clean W(110) surface versus an a-SiO2 surface with 4.1 OH groups per nm², initial uptake of HfI4 with no inhibitor, precursor partial pressure 10 Pa by transition-state theory on rev-vdW-DF2//r2SCAN+rVV10 (no better than guessing on published processes) (remark: this method missed its lab check on sticking probabilities; first steps on ideal surfaces, not a film's selectivity; one patch of a glass that a learned potential made; the reference surface relaxed to a lower form; the slab has a lower form; this approach missed its lab check on selectivity; uptake on W(110) may be too high) => log10 of the uptake rate on W(110) over that on SiO2 (150 °C) 0.0, log10 of the uptake rate on W(110) over that on SiO2 (250 °C) 0.0, log10 of the uptake rate on W(110) over that on SiO2 (350 °C) 0.2